Simulation summary

## titanium disilicide (TiSi2) [Fddd, No. 70], S_i center, another low-energy configuration, substitutional S on the Si sublattice with the ejected Si left off-lattice, S with 5 Ti and 6 Si neighbors and 0.04 Å from the closest Si site of the perfect crystal
r²SCAN results
remark: not checked against measurements; the lowest interstitial has a host atom off its site, which may take a high barrier to reach
energy relative to the most stable r2SCAN site (S with 5 Ti and 4 Si neighbors, host Si displaced off the lattice sites) excluding zero-point energy: 0.08 eV